Simulation summary

Formula, Space group, Method, B0 [GPa]
BeSiAsP, Cc, r2SCAN+rVV10, 93